{"formula": "amorphous Si3N4 surface carrying 4.3 × 10¹⁴ NH2/cm² and 4.3 × 10¹⁴ NH/cm²", "case": "band of the antisymmetric N-C stretch of CH3 bonded to N (mixed with the rock of CH3 bonded to N; the lower in wavenumber of 2 such; one mode per cell) at the reacting site after the step N-H* + Hf(NMe2)4 → N-Hf(NMe2)3* + HNMe2, 1.2 nm² cell", "xc": "GGA-PBEsol", "remark": "not checked against measurements; one small patch, and a learned potential made the glass; the product may have lower forms; rough, from few k-points", "infrared intensity (per cell, summed over both in-plane directions) [km/mol]": 49}
{"formula": "Ag", "sg": "Fm-3m", "case": "Pd on Ag's site at the coherent twin boundary on (111), relative to its site in the bulk", "xc": "r²SCAN (VASP)", "remark": "not checked against measurements", "site energy (0.0 Å from the fault's middle, in hexagonal stacking) [eV]": 0.015, "site energy (2.4 Å from the fault's middle, in cubic stacking) [eV]": 0.008, "site energy (4.8 Å from the fault's middle, in cubic stacking) [eV]": 0.001}
{"formula": "amorphous In-Ga-Zn oxide (In:Ga:Zn = 10:1:1)", "case": "Zn atom (bonded to 4 O; 3.07 Å from the defect) at an O vacancy (charge +2; the missing O was bonded to 3 In and 1 Zn; nearest metals In at 2.0 Å, Zn at 2.2 Å, In at 2.2 Å, In at 2.9 Å and Zn at 3.1 Å)", "xc": "HSE06 on r²SCAN geometries", "remark": "such values missed their lab check; a learned potential made the glass; includes a lasting rearrangement of the glass", "quadrupole coupling C_Q of ⁶⁷Zn [MHz]": 17.5}
{"formula": "hydroxylated monoclinic ZrO2(001) slab carrying 7.5 bridging OH groups per square nanometer", "case": "band of the bend of OH bonded to two Zr (the 3rd highest in wavenumber of 4 such; 3 modes per cell) at the reacting site after the step O-H* + MoO2Cl2 → O-MoO2Cl* + HCl, 1.1 nm² cell", "xc": "r²SCAN+rVV10", "remark": "not checked against measurements; the product may have lower forms", "infrared intensity (per cell, field normal to the surface) [km/mol]": 27}
{"formula": "hexagonal dipalladium silicide (Pd2Si)", "sg": "P-62m, hexagonal", "case": "Pt in solid solution, rich limits set by the pure elements or spontaneous vacancies, ignoring other compounds", "xc": "RPBE on r²SCAN geometries", "remark": "not checked against measurements; this route is in doubt", "equilibrium activation energy of diffusion as an interstitial, from its most stable site (Pd-rich) [eV]": 1.87, "equilibrium activation energy of diffusion as an interstitial, from its most stable site (Si-rich) [eV]": 2.67}
{"formula": "H3PO4-promoted aqueous-phase hydrolysis of the Si-O linkage in the Si(OH)F2-OSi(OH)3 cluster representing SiO2", "case": "3 further explicit waters, etchant at 1 mol/L, associative path", "xc": "r²SCAN-D4/SMD//B3LYP-D4", "remark": "this method missed its lab check", "Gibbs energy of the third intermediate relative to the separated reactants (adduct, 25 °C) [kJ/mol]": 29.4}
{"formula": "BN", "sg": "F-43m", "case": "C on B's site next to O on N's site, charge -1, Cs symmetry, atom: the defect's O, with 3 B as neighbours", "xc": "r²SCAN", "single-atom (Einstein) wavenumber (stiffest axis, with all other atoms held) [cm-1]": 821, "single-atom (Einstein) wavenumber (middle axis, with all other atoms held) [cm-1]": 812, "single-atom (Einstein) wavenumber (softest axis, with all other atoms held) [cm-1]": 516}
{"formula": "reaction 2 NiCp2(g) + 3 Al(CH3)3(g) → Ni2Al3(s) + 69/14 CpH(g) + 61/14 CH4(g)", "xc": "ωB97M(2) with measured sublimation enthalpies and rev-vdW-DF2's formation energy of the solid", "remark": "the same calculation in ωB97M-V missed its lab check", "reaction enthalpy at 298 K [eV]": -2.82}
{"formula": "a-GaZnO (Ga:Zn = 5:1)", "case": "Zn atom (bonded to 5 O; 2.47 Å from the defect) at an O vacancy (charge 0; the missing O was bonded to 1 Ga and 2 Zn; nearest metals Ga at 1.5 Å, Zn at 1.6 Å, Zn at 2.5 Å, Ga at 3.2 Å and Ga at 3.5 Å)", "xc": "HSE06 on r²SCAN geometries", "remark": "such values missed their lab check; a learned potential made the glass", "quadrupole coupling C_Q of ⁶⁷Zn [MHz]": 28.4}
{"formula": "zinc-blende aluminium arsenide", "case": "Si_Al-Si_Al complex, charge 0", "xc": "r²SCAN", "Bader charge of As (one atom 1.8 Å from the defect's centre) [e]": -1.41, "Bader charge of As (mean over 2 atoms 2.5 Å from the defect's centre) [e]": -1.73, "Bader charge of As (one atom 3.4 Å from the defect's centre) [e]": -1.73, "Bader charge of Al (mean over 2 atoms 3.4 Å from the defect's centre) [e]": 1.98, "Bader charge of Al (one atom 3.7 Å from the defect's centre) [e]": 1.97, "Bader charge of As (mean over 2 atoms 3.8 Å from the defect's centre) [e]": -1.70}
{"formula": "NbC", "sg": "Fm-3m", "case": "Ag migration by the interstitial mechanism", "xc": "RPBE on r²SCAN geometries", "remark": "not checked against measurements; the ideal crystal is unstable in this method", "migration barrier (in all three dimensions) [eV]": 3.29, "solution energy at the highest saddle (against bulk Ag) [eV]": 11.91, "energy of the true interstitial above the lowest form, where it takes a host atom's site [eV]": 1.48, "migration barrier as a true interstitial, never resting on a host atom's site [eV]": 1.80}
{"formula": "bare (110) surface of rutile TiO2", "case": "etch step *Ti + *OH + HF(g) → *Ti-F + H2O(g) (HF turning OH into H2O; once the site has reacted with 1 HF), 1.15 nm² cell", "xc": "r²SCAN+rVV10", "remark": "sensitive to the slab's thickness", "length of the new Ti-F bond in the product [Å]": 1.76}
{"formula": "a-InGaO (In:Ga = 1:1)", "case": "O atom (bonded to 1 In and 2 Ga; 3.90 Å from the defect) at interstitial H (charge -1; as H on metal; nearest metals Ga at 1.5 Å, In at 2.3 Å, Ga at 3.2 Å, In at 3.3 Å and Ga at 3.3 Å)", "xc": "r²SCAN", "remark": "such values missed their lab check; a learned potential made the glass; usually not the lowest form at this charge", "quadrupole coupling C_Q of ¹⁷O [MHz]": 4.59, "field-gradient asymmetry η": 0.78}
{"formula": "TS1 for aqueous OH⁻/N(CH3)4⁺ cleavage of the Si-N bond in the silicon nitride cluster Si(NHSiH3)2(NH2)-NH2", "case": "3 further explicit waters, etchant at 1 mol/L, its parts already together, associative path; at this point: Si-O forms", "xc": "B3LYP-D4/C-PCM", "Si-N distance (bond to the leaving group) [Å]": 1.755, "magnitude of the imaginary frequency [cm-1]": 136, "Si-O distance (forming bond) [Å]": 2.522, "angle between the forming bond and the bond to the leaving group [degrees]": 80}
{"formula": "wurtzite GaN", "sg": "P63mc", "case": "As on N's site next to Fe on Ga's site, charge +1, spin 2, about C3v symmetry, nucleus: N with 4 Ga at 1.97 to 2.00 Å, 2.66 Å from the atom with the most spin", "xc": "HSE", "remark": "may be spin-contaminated", "principal ¹⁴N hyperfine value (smallest in size) [MHz]": 0.59, "principal ¹⁴N hyperfine value (middle in size) [MHz]": 0.59, "principal ¹⁴N hyperfine value (largest in size) [MHz]": 1.91, "core-polarization part of the isotropic ¹⁴N hyperfine coupling [MHz]": -0.28}
{"formula": "reaction Al(N(CH3)2)3* → Al(N(CH3)2)2* + N(CH3)2* on Al-terminated θ-CuAl2(001) precovered with 2.2 dmap per nm²", "case": "1.83 nm² cell, dmap: 1-dimethylamino-2-propoxide", "xc": "harmonic transition-state theory on RPBE//rev-vdW-DF2", "remark": "the surface itself rearranges; the layer rearranges into a higher form than its reference, and a lower one may exist; any barrier to entering the layer is left out; may be too fast, as any rise to the separated fragments isn't counted", "log10 of the reaction probability per collision from the gas (300 °C, if the layer doesn't block it)": -29.9}